| formula | symmetry | system | theory | remark | result |
|---|---|---|---|---|---|
| AgK4Cl5 | I4, #79 | - | PBEsol+D3 | doubtful | hole mass (harmonic mean over directions) 2.181 m_e |
| BiSbGa2O6 | Cm, #8 | - | GGA-PBEsol | - | hole mass (harmonic mean over directions) 1.099 m_e; highest zone-centre vibration of the computed cell 707.5 cm⁻¹ |
| Pb4MgSe5 | C2/m, #12 | - | rev-vdW-DF2 | - | hole mass (harmonic mean over directions) 0.176 m_e |
| ZnYPS | R-3m, #166 | ultrathin sheet, 1 layer thick | DFT-LDA | - | hole mass (harmonic mean over directions) 0.200 m_e |
| SnPtS | Pca21, #29 | - | MS0 | doubtful | hole mass (harmonic mean over directions) 0.378 m_e |
| Ta3Sr3BaNaO12 | R-3m, #166 | - | r2SCAN meta-GGA | doubtful | hole mass (harmonic mean over directions) 1.167 m_e |
| MgCaSrAsSb | Cmc21, #36 | - | GGA-PBEsol | - | hole mass (harmonic mean over directions) 1.490 m_e; shear modulus (Hill average) 24.70 GPa; Young's modulus (Hill average) 61.47 GPa; Poisson's ratio (Hill average) 0.244; longitudinal speed of sound in a polycrystal 4.252 km/s |
| AlScGa4Y2N8 | Amm2, #38 | - | rSCAN | doubtful | hole mass (harmonic mean over directions) 2.119 m_e |
| Y2CI2 | P-3m1, #164 | ultrathin sheet, 2-layer-thick film | rVV10 | - | hole mass (harmonic mean over directions) 0.361 m_e |
| Ga2SeTe2 | Cc, #9 | - | r2SCAN meta-GGA | - | hole mass (harmonic mean over directions) 0.441 m_e |
| Ag2Li4NaKI8 | Cm, #8 | - | GGA-PBEsol | - | hole mass (harmonic mean over directions) 1.670 m_e; shear modulus (Hill average) 2.38 GPa; Young's modulus (Hill average) 6.80 GPa; highest zone-centre vibration of the computed cell 320.7 cm⁻¹; energy of mixing from NaLi2AgI4 and KLi2AgI4 in the Aem2 structure 2.888 meV/atom; Poisson's ratio (Hill average) 0.427 |
| 2H-SnS2 | P-3m1 | sheet, 5 layers | DFT-LDA | - | hole mass (harmonic mean over directions) 2.637 m_e |
| ZrRa2O4 | I4/mmm, #139 | - | r2SCAN meta-GGA | - | hole mass (harmonic mean over directions) 1.303 m_e |
| InAg2BS4 | I-4, #82 | - | r2SCAN meta-GGA | - | hole mass (harmonic mean over directions) 0.781 m_e |
| BiSbSe3 | Cm, #8 | - | r2SCAN+D3(BJ) | - | hole mass (harmonic mean over directions) 0.384 m_e; energy of mixing from Bi2Se3 and Sb2Se3 in the P-3m1 structure -1.954 meV/atom |
| GaAl5N2P3As | Cm, #8 | - | r2SCAN meta-GGA | - | hole mass (harmonic mean over directions) 0.376 m_e; energy of mixing from Ga6N2P3As and Al6N2P3As in the Cm structure 14.62 meV/atom |
| Al2GaIn3As5P | Cm, #8 | - | r2SCAN meta-GGA | - | hole mass (harmonic mean over directions) 0.168 m_e; energy of mixing from In3GaAl2As6 and In3GaAl2P6 in the Cm structure -0.213 meV/atom |
| Mg6Hg3SeS5Te3 | P31m, #157 | - | r2SCAN meta-GGA | - | hole mass (harmonic mean over directions) 0.252 m_e; energy of mixing from HgMg2Se2Te and HgMg2S2Te in the P3m1 structure -1.476 meV/atom |
| Mg3ZnGa2P2N8 | P1 | - | r2SCAN+D3(BJ)-ATM | - | hole mass (harmonic mean over directions) 1.332 m_e; highest zone-centre vibration of the computed cell 943.7 cm⁻¹; energy of mixing from Mg2GaPN4 and Zn2GaPN4 in the Pmn21 structure -1.923 meV/atom |
| HgCd2ZnMg2Te6 | Cm, #8 | - | r2SCAN meta-GGA | - | hole mass (harmonic mean over directions) 0.317 m_e; energy of mixing from Mg3Cd2HgTe6 and Zn3Cd2HgTe6 in the Cm structure 4.028 meV/atom |
| Zn2HgMg2Se5 | I-4m2, #119 | - | SOGGA | - | hole mass (harmonic mean over directions) 0.294 m_e |
| Nb2NaScO7 | C2, #5 | - | GGA-PBEsol | doubtful | hole mass (harmonic mean over directions) 3.104 m_e |
| AuAgCs8Br6 | Immm, #71 | - | r2SCAN meta-GGA | doubtful | hole mass (harmonic mean over directions) 2.372 m_e |
| Pb5SnSe6 | Amm2 | - | rev-vdW-DF2 | doubtful | hole mass (harmonic mean over directions) 0.168 m_e |
| YNa3Cl6 | R-3, #148 | - | WC | - | hole mass (harmonic mean over directions) 1.237 m_e |
| Sc2Se3 | R-3c | - | OFR2 | - | hole mass (harmonic mean over directions) 0.335 m_e |
| Cd8S6TeSe | Pm | - | SCAN | - | hole mass (harmonic mean over directions) 0.307 m_e; median energy of the optical transitions 5.553 eV |
| In4Sb4SeS3 | Cm, #8 | - | rev-vdW-DF2 | - | hole mass (harmonic mean over directions) 0.599 m_e; energy of mixing from InSbSe and InSbS in the Pm structure -1.388 meV/atom |
| NaCsPo | P4/nmm, #129 | - | rSCAN | - | hole mass (harmonic mean over directions) 0.828 m_e |
| ScAsTe | Pnma, #62 | - | r2SCAN meta-GGA | doubtful: the gap is so narrow that the bands may be inverted | hole mass (harmonic mean over directions) 0.351 m_e |
| Cu4ICl3 | P-43m, #215 | - | r2SCAN meta-GGA | - | hole mass (harmonic mean over directions) 0.850 m_e; highest zone-centre vibration of the computed cell 222.1 cm⁻¹; energy of mixing from CuI and CuCl in the F-43m structure 16.35 meV/atom |
| In4ScN5 | Cm, #8 | - | r2SCAN+D3(BJ)-ATM | doubtful | hole mass (harmonic mean over directions) 0.369 m_e |